clean Si(001)-2×1, reaction SiHCl3(g) → SiCl3* + H* (dissociative adsorption; SiCl3 goes to the Ge atom and H to the Si atom) at the two atoms of one dimer (bare Si and bare Ge), 2.36 nm² cell by transition-state theory on r2SCAN+rVV10 (remark: this method missed its lab check on barriers) -> log10 k<sub>ads</sub>→TS (k in s⁻¹) at 800 °C 10.1, log10 k<sub>ads</sub>→TS (k in s⁻¹) at 1000 °C 10.3